First-principles data

| Crystal | Space group | Case | Theory | Reciprocal of the direction-averaged inverse hole effective mass [m_e] |
|---|---|---|---|---|
| GeSi2N4 | Pm | +1.5% biaxial strain in the (100) plane | GGA-PBEsol | 1.136 |